Simulation summary

crystal  case  theory  remark  net GPC (Ru, 400 °C) [atoms/nm²]
thermal ALD of Ru on Ru(0001) from Ru(Me-amd)2(CO)2, then HCOOH  doses: 10 Pa for 2 s then 100 Pa for 10 s, with 5 s purges, Me-amd: N,N'-dimethylacetamidinate  a mean-field microkinetic model on r2SCAN+rVV10//rev-vdW-DF2 (worse than guessing on published processes)  this model missed its lab check; the precursor already loosens a ligand as it lands; the model has no sink for the precursor's carbon, so any that stays limits growth; self-limited growth  3.2